DFT results

With r²SCAN+rVV10, we obtain for Si(111)–OH (one OH per topmost Si) after F substitution at 7.8 sites per nm² (1.15 nm² supercell) (remark: from a provisional projection) a mean ICOHP of the intact back bonds to Si before the modification (surface Si bonded to 1 F of the added atoms) of -5.62 eV and a mean ICOHP of the intact back bonds to Si after the modification (surface Si bonded to 1 F of the added atoms) of -5.70 eV.
With r²SCAN+rVV10, we obtain for HF-exposed β-Si₃N₄(0001) with 6.0 OH/nm² and 6.0 NH/nm², after 2.7 HF/nm² had adsorbed (1.50 nm² supercell) (remark: a rebuilt layer, which a real surface needn't reach; from a provisional projection; the starting surface has a lower form) a mean ICOHP of the intact back bonds to Si before the modification (surface N bonded to 1 H of the added atoms) of -8.23 eV and a mean ICOHP of the intact back bonds to Si after the modification (surface N bonded to 1 H of the added atoms) of -8.36 eV.